{"formula": "SiH4 on the Ru(0001) surface covered by one monolayer of H occupying fcc threefold hollows", "case": "coverage 0.99 per nm², intact", "xc": "r2SCAN+rVV10", "net Bader charge on the adsorbate [e]": -0.01, "work function change on adsorption [eV]": -0.04}
{"formula": "pyrrolidine adsorbed on hydroxylated α-Al2O3(0001), with 15.3 bridging OH per nm²", "case": "coverage 0.73 per nm², intact", "xc": "r2SCAN+rVV10", "net Bader charge on the adsorbate [e]": 0.05, "vacuum level shift on adsorption [eV]": -0.31}
{"formula": "Ir(EtCp) adsorbed on Ir(211)", "xc": "rev-vdW-DF2", "net Bader charge on the adsorbate [e]": -0.03, "work function change on adsorption (one adsorbate per 1.09 nm²) [eV]": -1.16, "highest harmonic wavenumber of the adsorbate [cm-1]": 3112}
{"formula": "Si adatom on Rh(111) precovered with 7.0 SiCl per nm²", "case": "1.01 nm² cell", "xc": "rev-vdW-DF2", "net Bader charge on the adsorbate [e]": 0.74, "work function change on adsorption [eV]": -0.11, "highest harmonic wavenumber of the adsorbate [cm-1]": 337}